compound & space group & theory & result \\
\hline
NbOI2 & C2 & r2SCAN+rVV10 and r2SCAN & αh 2.27; polaron binding energy for holes 121 meV; polaron mass for holes 4.3 m_0; effective longitudinal optical phonon frequency 47 meV \\
Sr5CaS6 & C2/m & r2SCAN+rVV10 and r2SCAN & αh 2.31; polaron binding energy for holes 88 meV; polaron mass for holes 1.5 m_0; effective longitudinal optical phonon frequency 37 meV \\
Ba6Te5Se & C2/m & r2SCAN+rVV10 and r2SCAN & αh 2.23; polaron binding energy for holes 41 meV; polaron mass for holes 1.0 m_0; effective longitudinal optical phonon frequency 18 meV \\
BiScSe3 & R3m & r2SCAN+rVV10 and r2SCAN & αh 1.45; polaron binding energy for holes 33 meV; polaron mass for holes 1.1 m_0; effective longitudinal optical phonon frequency 22 meV \\
Sr4CaTe5 & I4/mmm & r2SCAN+rVV10 and r2SCAN & αh 1.63; polaron binding energy for holes 36 meV; polaron mass for holes 0.77 m_0; effective longitudinal optical phonon frequency 22 meV \\
InAl4Sb5 & Imm2 & r2SCAN+rVV10 and r2SCAN & αh 0.140; polaron binding energy for holes 4.6 meV; effective longitudinal optical phonon frequency 33 meV \\
Sr3CaSe4 & Cmmm & r2SCAN+rVV10 and r2SCAN & αh 2.06; polaron binding energy for holes 57 meV; polaron mass for holes 1.1 m_0; effective longitudinal optical phonon frequency 27 meV \\
KLaGeSe4 & P2_1 & r2SCAN+rVV10 and r2SCAN & αh 2.37; polaron binding energy for holes 50 meV; effective longitudinal optical phonon frequency 20 meV \\
monoclinic Ba2BiSbO6 & - & r2SCAN meta-GGA & αh 2.81; polaron binding energy for holes 164 meV; polaron mass for holes 1.9 m_0; effective longitudinal optical phonon frequency 56 meV \\
SrCa2Te3 & Immm & r2SCAN+rVV10 and r2SCAN & αh 1.38; polaron binding energy for holes 35 meV; polaron mass for holes 0.69 m_0; effective longitudinal optical phonon frequency 25 meV \\
La2AgCuO2Te2 & P-4m2 & r2SCAN meta-GGA & αh 1.52; polaron binding energy for holes 49 meV; polaron mass for holes 0.77 m_0; effective longitudinal optical phonon frequency 32 meV \\
Ca3(BO3)P & P6_3/mmc & r2SCAN meta-GGA & αh 4.45; polaron binding energy for holes 231 meV; effective longitudinal optical phonon frequency 49 meV \\